At the HSEsol level, Co2C [Pbcn] (on the lattice of Co2N) shows a calculated band-gap energy of 0.0 eV.